| crystal | symmetry | case | theory | remark | result |
|---|---|---|---|---|---|
| beta-Ga$_{2}$O$_{3}$ | - | pair made of a gallium vacancy and a substitutional calcium impurity at the gallium site (V$_\text{Ga}$–Ca$_\text{Ga}$), at Ga sites with 4 O neighbors (average 1.84 Å) and 6 O neighbors (average 2.00 Å), spin moment 0 μB in the -2 charge state and 1 μB in the -3 charge state, with the -2 charge state in a metastable structure | DD-r2SCAN | one charge is never the lowest (negative U); may be a broken-symmetry spin state; the pair isn't bound at some charges; an unsure charge correction; the host also self-traps holes; from an extrapolated curve; such barriers missed their lab check, and real ones can be far lower | classical h⁺ capture barrier (CCD curve crossing, q$_{initial}$ = -3) 0.30 eV |
| 4H-SiC | P63mc | Ge on Si's site next to a vacancy of Si, on the hexagonal site of Si and the hexagonal site of Si, net spin 3 μB at charge -1 and 2 μB at charge -2, in a metastable form at charge -2 | HISS | the spin is unsure; the pair isn't bound at some charges; from an extrapolated curve; such barriers missed their lab check, and real ones can be far lower | classical electron capture barrier at charge -1 from the configuration coordinate diagram 0.10 eV |
| monoclinic HfO$_{2}$ | - | pair made of an oxygen vacancy and a substitutional carbon impurity at the oxygen site (V$_\text{O}$–C$_\text{O}$), at O sites with 4 Hf neighbors (average 2.20 Å) and 3 Hf neighbors (average 2.08 Å), spin moment 1 μB in the +3 charge state and 0 μB in the +2 charge state, with the +3 charge state in a metastable structure | DD-r2SCAN | it has rearranged away from the named sites; one charge is never the lowest (negative U); the host also self-traps holes; such barriers missed their lab check, and real ones can be far lower | classical h⁺ capture barrier (CCD curve crossing, q$_{initial}$ = +2) 0.57 eV; Marcus barrier height for hole trapping at the defect with charge +2 0.51 eV |
| HfZrO$_{4}$ | Pc | pair made of an oxygen vacancy and a substitutional yttrium impurity at the zirconium site (V$_\text{O}$–Y$_\text{Zr}$), O site, CN = 1 Hf + 2 Zr, ⟨d⟩ = 2.11 Å, M = 1 μB (q = -2) and 0 μB (q = -3) | r2SCAN | one charge is never the lowest (negative U); the pair isn't bound at some charges; such barriers missed their lab check, and real ones can be far lower | classical electron capture barrier at charge -2 from the configuration coordinate diagram 0.18 eV; nonradiative electron capture barrier in the Marcus approximation, charge state -2 before capture 0.17 eV |
| InGaZnO$_{4}$ | P2/m | pair made of fluorine at an interstitial site and a substitutional lithium impurity at the zinc site (F$_\text{i}$–Li$_\text{Zn}$), ordered cation arrangement, net magnetization 2 μB (q = 0), 1 μB (q = -1) | HISS | the same atoms are lower as another defect; from an extrapolated curve; such barriers missed their lab check, and real ones can be far lower | classical electron capture barrier at charge 0 from the configuration coordinate diagram 0.09 eV; classical h⁺ capture barrier (CCD curve crossing, q$_{initial}$ = -1) 0.00 eV |